Calculated properties

We ran PBEsol on NbVPd10 (C2/m) and found that its density of states within about 0.4 eV of the Fermi level is 0.841 states/eV per atom, its spin polarisation near the Fermi level is 16.42 % and its largest spin moment on one atom is 0.854 μB. We ran SOGGA11 on Au8Zn2Mg (C2/m) and found that its density of states within about 0.4 eV of the Fermi level is 0.257 states/eV per atom. We ran r2SCAN on WFeB2 (Pnma, orthorhombic) (+2% strain along [001], no Poisson relaxation) and found that its density of states within about 0.4 eV of the Fermi level is 0.454 states/eV per atom, its energy relative to the unstrained cell is 4.805 meV/atom and its uniaxial stress, positive in tension is 8.162 GPa. We ran r2SCAN on Pd8InSn2 (C2/m, monoclinic) and found that its density of states within about 0.4 eV of the Fermi level is 0.415 states/eV per atom, its shear modulus (Hill average) is 35.79 GPa, its Young's modulus (Hill average) is 99.09 GPa, its Poisson's ratio (Hill average) is 0.384, its longitudinal speed of sound in a polycrystal is 4.146 km/s and its transverse speed of sound in a polycrystal is 1.797 km/s. When Ti2MnAu9 (P4/mmm, tetragonal) is calculated with optB86b-vdW, the density of states within about 0.4 eV of the Fermi level is 1.079 states/eV per atom, the spin polarisation near the Fermi level is 10.63 % and the largest spin moment on one atom is 4.065 μB. We ran r2SCAN on MgNi2O4 (Cmcm) and found that its density of states within about 0.4 eV of the Fermi level is 0.220 states/eV per atom, its spin polarisation near the Fermi level is 97.31 % and its largest spin moment on one atom is 0.944 μB. We ran r2SCAN on Cd7Se6Te (C2/m) and found that its density of states within about 0.4 eV of the Fermi level is 0.161 states/eV per atom. When Mg5Pt6Al (Immm) is calculated with PBEsol, the density of states within about 0.4 eV of the Fermi level is 0.226 states/eV per atom, the shear modulus (Hill average) is 73.62 GPa, the Young's modulus (Hill average) is 189.4 GPa, the Poisson's ratio (Hill average) is 0.286, the longitudinal speed of sound in a polycrystal is 4.511 km/s and the transverse speed of sound in a polycrystal is 2.468 km/s. When Sc3Hf2TaIr6 (Cmmm, orthorhombic) is calculated with LDA+SOC, the density of states within about 0.4 eV of the Fermi level is 0.620 states/eV per atom. We ran PBEsol on TiMoSiC3 (P3m1, trigonal) and found that its density of states within about 0.4 eV of the Fermi level is 0.215 states/eV per atom. We ran PBEsol on Co4Ga (I4/m) (spins ferromagnetic) and found that its density of states within about 0.4 eV of the Fermi level is 1.239 states/eV per atom, its spin polarisation near the Fermi level is -56.46 % and its largest spin moment on one atom is 1.367 μB. We ran r2SCAN on Cu6AlGaPtO8 (F-43m) and found that its density of states within about 0.4 eV of the Fermi level is 0.539 states/eV per atom, its spin polarisation near the Fermi level is -78.71 % and its largest spin moment on one atom is 0.650 μB. When Ni6CuAgGa4 (I4/mmm) is calculated with PBEsol, the density of states within about 0.4 eV of the Fermi level is 0.506 states/eV per atom. When TaNb2W5 (Cmcm, orthorhombic) is calculated with r2SCAN, the density of states within about 0.4 eV of the Fermi level is 0.517 states/eV per atom and the energy relative to the I4/mmm order is -6.773 meV/atom. When LaMnAl6 (P4/mmm, tetragonal) (spin polarisation off) is calculated with WC, the density of states within about 0.4 eV of the Fermi level is 0.805 states/eV per atom. We ran PBEsol on Cr2Cu3Ge (P63/mmc) (remark: not the ground state) and found that its density of states within about 0.4 eV of the Fermi level is 0.787 states/eV per atom, its spin polarisation near the Fermi level is 27.24 % and its largest spin moment on one atom is 3.254 μB.